Calculated properties

When CHA-framework SiO₂ (4 Ge, Cu sited at B) is calculated with PBE-D3, the E_bind(N2) is 67.5 kJ mol⁻¹, the E_bind(CO2) is 37.5 kJ mol⁻¹, the density ρ is 2.07 g cm⁻³ and the restricting pore diameter is 3.0 Å.